Simulation summary

GGA-PBEsol predicts that the band of the Hf-O stretch of O bonded to Hf and Ti (mixed with the Hf-O stretch of OH bonded to Hf; one mode per cell) at the reacting site after the step Hf-O-H* + Ti(OMe)4 → Hf-O-Ti(OMe)3* + MeOH (earlier: HfCl4 binds at O-H and loses Cl as HCl, then H2O replaces the grafted group's Cl with OH, releasing HCl (three times)) on α-cristobalite SiO2(101) with 4.9 single silanols per nm² (1.6 nm² cell) (remark: such values missed their lab check in r2SCAN+rVV10; the product may have lower forms; less sure, as it couples to atoms that were held) has a band position (harmonic approximation) of 478 cm⁻¹.